First-principles data

r2SCAN gives the (110) surface of CaPdBi in F-43m (7.1 Å film) a nearest-neighbor distance averaged over all atoms of 2.818 angstrom, an extent of the slab's atomic coordinates along the surface normal of 4.829 angstrom and a shortest interatomic distance of 2.751 angstrom.
r2SCAN predicts that a (10-11) slab of molybdenum(III) oxide in R-3c (film thickness 9.7 Å) has a nearest-neighbor distance averaged over all atoms of 1.994 angstrom, an extent of the slab's atomic coordinates along the surface normal of 9.062 angstrom and a shortest interatomic distance of 1.852 angstrom.
HSE06 gives a (001) slab of lutetium(III) telluride in Fddd (film thickness 12.6 Å) a nearest-neighbor distance averaged over all atoms of 2.949 angstrom, an extent of the slab's atomic coordinates along the surface normal of 10.89 angstrom and a shortest interatomic distance of 2.890 angstrom.
PBEsol predicts that a (110) film of Ti2WRh (about 9 Å thick, with Cr for the outermost Ti) has a nearest-neighbor distance averaged over all atoms of 2.487 angstrom, a thickness t measured between outermost atomic centres of 6.442 angstrom and a distance from a substituted site to the nearest host atom in the film of 2.416 angstrom.
r2SCAN predicts that a (100) slab of LaAu2Ag2 in I4/mmm (film thickness 4.0 Å) has a nearest-neighbor distance averaged over all atoms of 2.814 angstrom, an extent of the slab's atomic coordinates along the surface normal of 2.559 angstrom and a shortest interatomic distance of 2.729 angstrom.
r2SCAN predicts that a (100) slab of Au2Cu2SnSb in I4mm (film thickness 4.2 Å) has a nearest-neighbor distance averaged over all atoms of 2.536 angstrom, an extent of the slab's atomic coordinates along the surface normal of 5.418 angstrom and a shortest interatomic distance of 2.486 angstrom.
r2SCAN gives a (110) slab of La2AuP2O in C2/m (film thickness 4.0 Å) a nearest-neighbor distance averaged over all atoms of 2.297 angstrom, an extent of the slab's atomic coordinates along the surface normal of 3.600 angstrom and a shortest interatomic distance of 2.229 angstrom.
r2SCAN gives a (110) slab of WSb2S in C2/m (film thickness 12.5 Å) a nearest-neighbor distance averaged over all atoms of 2.566 angstrom, an extent of the slab's atomic coordinates along the surface normal of 12.15 angstrom and a shortest interatomic distance of 2.244 angstrom.
r2SCAN predicts that a (100) slab of ordered ZnS0.6Se0.4 in Imm2 (film thickness 5.8 Å) has a nearest-neighbor distance averaged over all atoms of 2.306 angstrom, an extent of the slab's atomic coordinates along the surface normal of 4.271 angstrom and a shortest interatomic distance of 2.253 angstrom.
HSE06 predicts that the (010) surface of Al2Si2O7 in P21/c (14.0 Å film) has a nearest-neighbor distance averaged over all atoms of 1.653 angstrom, an extent of the slab's atomic coordinates along the surface normal of 13.11 angstrom and a shortest interatomic distance of 1.570 angstrom.
HSE06 gives the (001) surface of LiCdBO3 in P-1 (16.5 Å film) a nearest-neighbor distance averaged over all atoms of 1.592 angstrom, an extent of the slab's atomic coordinates along the surface normal of 14.57 angstrom and a shortest interatomic distance of 1.363 angstrom.
rVV10 predicts that a sheet of NdTe3 in Cmcm (1 layer) has a nearest-neighbor distance averaged over all atoms of 3.200 angstrom, a thickness t measured between outermost atomic centres of 9.425 angstrom and a lattice constant a of 4.440 angstrom.
r2SCAN gives a (11-20) slab of ZrMo2SiC4 in P3m1 (film thickness 5.1 Å) a nearest-neighbor distance averaged over all atoms of 1.930 angstrom, an extent of the slab's atomic coordinates along the surface normal of 3.957 angstrom and a shortest interatomic distance of 1.806 angstrom.
PBEsol predicts that a slab model of the (10-10) surface of FeGa2Al6 (thickness ≈ 12 Å, indices referred to the ordered cell, Zr substituted for the outermost Al) has a nearest-neighbor distance averaged over all atoms of 2.530 angstrom, a thickness t measured between outermost atomic centres of 10.72 angstrom and a distance from a substituted site to the nearest host atom in the film of 2.608 angstrom.
PBEsol gives a (010) slab of monoclinic terbium niobate (film thickness 11.0 Å) a nearest-neighbor distance averaged over all atoms of 1.929 angstrom, an extent of the slab's atomic coordinates along the surface normal of 10.13 angstrom and a shortest interatomic distance of 1.830 angstrom.
PBEsol predicts that a (010) slab of V2Rh3 in Immm (film thickness 3.6 Å) has a nearest-neighbor distance averaged over all atoms of 2.275 angstrom and an extent of the slab's atomic coordinates along the surface normal of 3.134 angstrom.
r2SCAN gives a (11-20) slab of Nb4AuAlC2 in P-6m2 (film thickness 4.7 Å) a nearest-neighbor distance averaged over all atoms of 2.270 angstrom, an extent of the slab's atomic coordinates along the surface normal of 3.424 angstrom and a shortest interatomic distance of 2.057 angstrom.
r2SCAN+D3(BJ) predicts that a sheet of AsP in P21/m (3 layers) has a nearest-neighbor distance averaged over all atoms of 2.320 angstrom, a thickness t measured between outermost atomic centres of 10.76 angstrom and a mean interlayer spacing ⟨d⟩ of 4.659 angstrom.
r2SCAN gives a (100) slab of TiMo2Ga2 in P4/mbm (film thickness 16.7 Å) a nearest-neighbor distance averaged over all atoms of 2.524 angstrom, an extent of the slab's atomic coordinates along the surface normal of 15.46 angstrom and a shortest interatomic distance of 2.430 angstrom.
PBEsol gives a slab model of the (010) surface of Pt5In (thickness ≈ 8 Å, indexed as {110} in the underlying cubic cell, Pd substituted for the outermost Pt) a nearest-neighbor distance averaged over all atoms of 2.721 angstrom, a thickness t measured between outermost atomic centres of 6.874 angstrom and a distance from a substituted site to the nearest host atom in the film of 2.690 angstrom.
PBEsol gives a (11-20) film of Fe3CoNi (about 7 Å thick, with Ru for the outermost Fe) (remark: doubtful) a nearest-neighbor distance averaged over all atoms of 2.387 angstrom, a thickness t measured between outermost atomic centres of 6.069 angstrom and a distance from a substituted site to the nearest host atom in the film of 2.383 angstrom.
r2SCAN predicts that a (110) slab of Ti2Pd3 in Cmcm (film thickness 13.3 Å) has a nearest-neighbor distance averaged over all atoms of 2.570 angstrom, an extent of the slab's atomic coordinates along the surface normal of 12.39 angstrom and a shortest interatomic distance of 2.486 angstrom.
r2SCAN gives a (110) slab of Ba2MgSO6 in Fm-3m (film thickness 8.2 Å) a nearest-neighbor distance averaged over all atoms of 1.943 angstrom, an extent of the slab's atomic coordinates along the surface normal of 7.784 angstrom and a shortest interatomic distance of 1.528 angstrom.
PBEsol predicts that a slab model of the (001) surface of MgAs2 (roughly 8 Å in thickness, outermost As sites occupied by P) has a nearest-neighbor distance averaged over all atoms of 2.426 angstrom, a thickness t measured between outermost atomic centres of 6.604 angstrom and a distance from a substituted site to the nearest host atom in the film of 2.278 angstrom.
r2SCAN gives the (110) surface of Pd2AuZn in Fm-3m (8.8 Å film) a nearest-neighbor distance averaged over all atoms of 2.655 angstrom, an extent of the slab's atomic coordinates along the surface normal of 7.118 angstrom and a shortest interatomic distance of 2.601 angstrom.
HSE06 gives a (100) slab of BaCaCdAs2 in Cmc21 (film thickness 4.4 Å) a nearest-neighbor distance averaged over all atoms of 2.738 angstrom, an extent of the slab's atomic coordinates along the surface normal of 6.264 angstrom and a shortest interatomic distance of 2.579 angstrom.
r2SCAN+D3(BJ) predicts that a freestanding sheet of ordered MoS0.6Se1.4 in Cm (layer count 1) has a nearest-neighbor distance averaged over all atoms of 2.464 angstrom, a thickness t measured between outermost atomic centres of 3.429 angstrom, a lattice constant a of 3.264 angstrom and a lattice constant b of 28.22 angstrom.
r2SCAN gives a (100) slab of ScNiSn in Pnma (film thickness 9.9 Å) a nearest-neighbor distance averaged over all atoms of 2.591 angstrom, an extent of the slab's atomic coordinates along the surface normal of 10.10 angstrom and a shortest interatomic distance of 2.489 angstrom.
r2SCAN gives the (110) surface of Sc2TiAs3 in I4/mmm (5.3 Å film) a nearest-neighbor distance averaged over all atoms of 2.623 angstrom, an extent of the slab's atomic coordinates along the surface normal of 3.017 angstrom and a shortest interatomic distance of 2.530 angstrom.
r2SCAN gives the (110) surface of TaPd in P4/nmm (9.3 Å film) a nearest-neighbor distance averaged over all atoms of 2.624 angstrom, an extent of the slab's atomic coordinates along the surface normal of 6.961 angstrom and a shortest interatomic distance of 2.618 angstrom.
r2SCAN predicts that a (101) slab of TiNiSi2 in P4/nmm (film thickness 9.8 Å) has a nearest-neighbor distance averaged over all atoms of 2.391 angstrom, an extent of the slab's atomic coordinates along the surface normal of 9.469 angstrom and a shortest interatomic distance of 2.149 angstrom.
PBEsol predicts that a slab model of the (10-11) surface of Y4Rh2Au (thickness ≈ 12 Å, indices referred to the ordered cell, Er substituted for the outermost Y) has a nearest-neighbor distance averaged over all atoms of 2.816 angstrom, a thickness t measured between outermost atomic centres of 11.41 angstrom and a distance from a substituted site to the nearest host atom in the film of 2.777 angstrom.